Computed values

Within HSE06 on r2SCAN geometries, a Ga atom (bonded to 4 O; 3.93 Å from the defect) at an O vacancy (charge 0; the missing O was bonded to 2 In and 1 Ga; nearest metals In at 1.9 Å, In at 1.9 Å, Ga at 3.0 Å, In at 3.1 Å and Ga at 3.5 Å) in amorphous form of InGaZnO4 (remark: such values missed their lab check; a learned potential made the glass) is found to have a nuclear quadrupole coupling constant C_Q of ⁷¹Ga of -10.1 MHz.